| Crystal | System | Functional | Remark | Lower limit of the base-10 logarithm of the rate of uptake on oxidised W relative to that on HfO2 at 150 °C | Lower limit of the base-10 logarithm of the rate of uptake on oxidised W relative to that on HfO2 at 250 °C | Lower limit of the base-10 logarithm of the rate of uptake on oxidised W relative to that on HfO2 at 350 °C | log10 of the oxidized-W/HfO2 uptake rate ratio, upper limit, at 150 °C | log10 of the oxidized-W/HfO2 uptake rate ratio, upper limit, at 250 °C | log10 of the oxidized-W/HfO2 uptake rate ratio, upper limit, at 350 °C |
|---|---|---|---|---|---|---|---|---|---|
| amorphous WO3 slab model of tungsten native oxide with 4.1 OH/nm² relative to an amorphous HfO2 slab with 6.7 OH/nm² | initial uptake of tetrakis(dimethylamido)hafnium after the inhibitor butanethiol (100 Pa; a full layer wherever it stays), precursor at 10 Pa | transition-state theory on HSE06-D3(BJ)//r²SCAN+rVV10 (no better than guessing on published processes) | r2SCAN+rVV10 missed its lab check on sticking probabilities; first steps on ideal surfaces, not a film's selectivity; one patch of a glass that a learned potential made; the limits are for a further step that takes 1 s or no time; this approach missed its lab check on selectivity; uptake on HfO2 may be too low; uptake on oxidised W is rough | 0.0 | 0.0 | 0.1 | 6.6 | 7.5 | 8.1 |